Simulation summary

PBEsol run on Sn2Si3CGe4(010) surface in Imm2, slab thickness = 4.0 Å (remark: doubtful) finished: electronic DOS in a window of about ±0.2 eV centered on the Fermi energy = 0.349 states/eV per atom